DFT results

- Y5Ge3 in P6_3/mcm, hexagonal, Cd_Ge center, 1 in 12: DFT-LDA (remark: doubtful: it includes the strain energy of another functional's geometry) energy of substitution 2.2 eV
- Ir2Sc3Mg in P4/mmm, tetragonal, Ca_Mg center, 1 in 4: DFT-LDA (remark: doubtful: it includes the strain energy of another functional's geometry) energy of substitution 0.7 eV
- Pd5Cu2Sb in Fmmm, Pb substituting for Sb, 1 in 4: HSE energy of substitution 0.9 eV
- Al2InAs2Sb in P3m1, trigonal, S_As center (site 3 of 4), 1 in 12: GGA-PBEsol energy of substitution 0.1 eV
- gadolinium pyrogermanate in C2/m, monoclinic, N_O center (site 3 of 3), 1 in 21: GGA-PBEsol energy of substitution 5.1 eV
- Sn3NiSr in I4mm, tetragonal, Zr_Sr center, 1 in 5: rev-vdW-DF2 (remark: doubtful: it includes the strain energy of another functional's geometry) energy of substitution 2.3 eV
- TlAuS2 in P4/mbm, tetragonal, Si_Tl center, 1 in 8: DFT-LDA (remark: doubtful: it includes the strain energy of another functional's geometry) energy of substitution 2.1 eV
- ordered Sn0.1Ge0.3Si0.6 in I-4m2, tetragonal, In_Si center (next to 2 Ge and 2 Si), 1 in 30: PET-OMAD-S (machine-learned potential) energy of substitution 0.6 eV